Simulation summary

[optB86b-vdW] Mg3HfTi2Pd6 (space group Cmmm) (remark: doubtful: it includes the strain energy of another functional's geometry): energy of mixing from MgHfPd2 and MgTiPd2 in the P4/mmm structure = 4.563 meV/atom